{"compound": "amorphous HfO2 with 6.7 OH per nm²", "system": "reaction O-H* + Mo(NMe2)4 → O-Mo(NMe2)3* + HNMe2 (Mo(NMe2)4 = tetrakis(dimethylamido)molybdenum), 1.19 nm² cell", "method": "optB88-vdW//r2SCAN+rVV10", "remark": "not checked against measurements; one patch of a glass that a learned potential made; the path was followed in a higher electronic state", "reaction energy (from the separated reactants to the adsorbed products) [eV]": -1.99, "desorption energy of the gaseous product [eV]": 0.91}
{"compound": "bare W(110)", "system": "tris(methylcyclopentadienyl)yttrium adsorbed, 1.13 nm² cell", "method": "transition-state theory on rev-vdW-DF2//r2SCAN+rVV10", "remark": "this method missed its lab check on desorption; crowded by its periodic images; the adsorbed molecule has a nearly broken bond", "Arrhenius activation energy of molecular desorption (250 °C) [eV]": 3.45, "log10 of the rate constant of molecular desorption in s⁻¹ (150 °C)": -21.0, "log10 of the rate constant of molecular desorption in s⁻¹ (250 °C)": -13.1, "log10 of the rate constant of molecular desorption in s⁻¹ (350 °C)": -7.8, "log10 of the rate constant of molecular desorption in s⁻¹ (450 °C)": -4.0}
{"compound": "clean TiN(100)", "system": "inhibitor layer of 1-hexene (bound by BuCHCH2 → C6H11* + ½ H2), 1.78 nm² cell, 0.6 molecules per nm²", "method": "r2SCAN+rVV10", "remark": "this layer may not form", "fraction of the surface covered by the molecules' van der Waals spheres": 0.22, "diameter of the widest opening [Å]": 10.6, "mean height of the molecules' top atoms above the surface [Å]": 4.2}
{"compound": "clean Ru(0001) surface", "system": "bis(2,4-dimethylpentadienyl)ruthenium adsorbed on a full inhibitor layer of (dimethylamino)trimethylsilane (bound by SiMe3(NMe2) → SiC5H14N* + ½ H2; 1.9 per nm²), 1.57 nm² cell", "method": "r2SCAN+rVV10", "shortest distance from the molecule's C to an inhibitor's H [Å]": 2.59}
{"compound": "clean Cu(111) surface", "system": "reaction Ru(tmm)(CO)3 → Ru(CO)3* + tmm* (Ru(tmm)(CO)3 = tricarbonyl(trimethylenemethane)ruthenium) at a full inhibitor layer of octylphosphonic acid (bound by OctPO3H2 → PC8H18O3* + ½ H2; 5.4 per nm²), less one molecule per cell,, 1.48 nm² cell", "method": "rev-vdW-DF2//r2SCAN+rVV10", "remark": "not checked against measurements; a surface atom is drawn up, over an unknown barrier; from a constrained structure, not a true saddle; its electronic state is in doubt; the inhibitors move aside, over an unknown barrier; the reference layer relaxed to a lower form", "transition-state energy (relative to the separated reactants) [eV]": 3.30, "activation barrier (from the adsorbed state) [eV]": 3.63, "shift of the transition-state energy by the inhibitor (inhibited less uninhibited surface, each at its best site) [eV]": 3.30}
{"compound": "amorphous SiO2 with 4.1 OH per nm², carrying the product of O-H* + MoCp2H2 → O-MoH(C5H5)2* + H2", "system": "reaction MoH(C5H5)2* + H2 → MoH2(C5H5)2* + H* (with that H on an atom that held the fragment, and then MoC10H12 leaves to the gas), 1.45 nm² cell, gas at 10 Pa", "method": "transition-state theory on ωB97M-V//r2SCAN+rVV10", "remark": "not checked against measurements; one patch of a glass that a learned potential made; the precursor's own reaction is doubtful; the slab has a lower form", "Arrhenius activation energy of desorption of the gaseous product (250 °C) [eV]": 1.12, "log10 of the rate constant of desorption of the gaseous product in s⁻¹ (250 °C)": 7.9}